Simulation summary

crystal; symmetry; case; theory; remark; A_iso(¹¹⁵In) [MHz]; b(¹¹⁵In) (A∥ = a + 2b) [MHz]
bixbyite In2O3; Ia-3; Cd on In's site, charge +1, spin 1, on the In site with 6 O at a mean 2.19 Å, about C2 symmetry, nucleus: In with 6 O at 2.12 to 2.29 Å, 2.29 Å from the atom with the most spin, mean of 2 alike; PBEsol on HSE06 geometries; "a lower, rearranged state exists; the isotropic part lacks core polarization"; -32.9; -0.59